Simulation summary

According to r2SCAN, CoAg$_{7}$ (Fm$\bar{3}$m) (remark: not the ground state) has a second-order elastic constant C$_{44}$ of 54.47 GPa, a maximum site-projected spin moment of 2.076 μ_B, a Poisson's ratio ν$_{H}$ in the Hill approximation of 0.346, a longitudinal wave velocity of the polycrystalline aggregate of 3.941 km/s, a polycrystalline transverse sound velocity of 1.913 km/s and a Debye temperature Θ$_{D}$ from the average sound velocity of 250.2 K.
According to r2SCAN, NbSi (P6$_{3}$/mmc) has a mean atomic volume of 16.1 A^3/atom.
According to r2SCAN, CsK3S2 (I-42d) has an E$_{form}$ of -1.23 eV/atom.
At the LDA level, MnN2Se2 (C2/m) (spins 120° spiral) (remark: doubtful) shows an energy relative to the solution from a ferromagnetic initial guess of 5.809 meV per Mn atom.
According to PET-OMat-S (machine-learned potential), La$_{2}$CoFeSi$_{4}$ (Amm2) has a mean atomic volume of 17.9 A^3/atom.
According to MN12-SX, GePb11 (P31m) has a calculated band gap of 0.00 eV.
At the LDA level, LaNiO$_{6}$Br (P312) (parallel spin alignment) (remark: doubtful: this method may have relaxed the cell to another structure than the given one) shows a maximum site-projected spin moment of 0.000 μ_B.
At the rev-vdW-DF2 level, Sn$_{5}$Se$_{2}$I$_{6}$ (C2/m) shows a mean atomic volume of 35.4 A^3/atom.
According to AM05, monoclinic CsZn2I5 (C2) has a m$_{e}$* of 0.40 mₑ.
According to r2SCAN, Y$_{2}$CoPdC (P4/mmm) (under biaxial strain of -1% in the (001) plane) has a density of electronic states g(E) within roughly 0.2 eV on either side of the Fermi level of 0.452 states/eV per atom, an E(ε) − E(0) of 3.199 meV atom⁻¹ and a mean in-plane normal stress in the tension-positive convention of -2.790 GPa.
At the PET-OMat-S (machine-learned potential) level, Ti$_{2}$Ru$_{8}$Zn$_{3}$InGa$_{2}$ (I4/mmm) shows an arithmetic mean of the Voigt and Reuss shear moduli of 72.44 GPa, an E$_{VRH}$ of 192.6 GPa, a second-order elastic constant C$_{11}$ of 251.6 GPa, a second-order elastic constant C$_{12}$ of 152.7 GPa, a second-order elastic constant C$_{13}$ of 159.0 GPa and a second-order elastic constant C$_{33}$ of 249.0 GPa.
According to HSE06+D3(BJ), C$_{6}$H$_{14}$N$_{4}$O$_{4}$Te$_{2}$ (P$\bar{1}$) has a calculated band gap of 2.62 eV.
At the r2SCAN level, Pt$_{5}$Ni (P4/mmm) (magnetic moments reversed on every other (110) plane) (remark: doubtful: differences from other cells or methods may come from unequal k-meshes, smearings or other settings) shows a ΔE relative to the ferromagnetic (FM) start of 59.59 meV per Ni atom.
At the PET-OMat-S (machine-learned potential) level, Cr3Si-type Nb$_{3}$Si (under biaxial strain of +2.4% in the (111) plane) shows an E(ε) − E(0) of 15.11 meV atom⁻¹ and a mean in-plane normal stress in the tension-positive convention of 5.886 GPa.
At the PET-OMAD-S (machine-learned potential) level, ordered InAs$_{0.875}$Sb$_{0.125}$ (P$\bar{4}$m2) shows a second-order elastic constant C$_{44}$ of 33.23 GPa, a Poisson's ratio ν$_{H}$ in the Hill approximation of 0.292, a hardness (Vickers, empirical estimate) of 3.700 GPa, a longitudinal wave velocity of the polycrystalline aggregate of 3.859 km/s, a polycrystalline transverse sound velocity of 2.092 km/s and a Debye temperature Θ$_{D}$ from the average sound velocity of 226.2 K.
According to HSE06, triclinic CaGe$_{2}$O$_{5}$ has a calculated minimum direct band gap of 4.605 eV, a directional harmonic mean hole mass ⟨1/m$_{h}$*⟩⁻¹ of 2.617 mₑ and a median optical excitation energy of 12.05 eV.